r²SCAN ΔSCF run on InGaZnO4 in the amorphous state, In atom (with a share of the trapped electrons; neighbours O at 2.21, 2.25, 2.26 and 2.28 Å; nearest metal In at 2.83 Å; 1.59 Å from the defect) at an O vacancy holding one H (charge -1; as H on metal; the missing O was bonded to 3 In and 1 Ga; nearest metals In at 1.6 Å, In at 1.8 Å, In at 2.2 Å, Zn at 3.5 Å and Ga at 3.6 Å) (remark: not checked against measurements; a learned potential made the glass; metals trap two of the electrons, and in HSE06 such forms are almost never as stable as charge +1; without the cell's charged background, about 0.2 eV higher per unit of positive charge) finished: EB(In 3d) − ⟨EB(In 3d, defect-free film)⟩ = -0.11 eV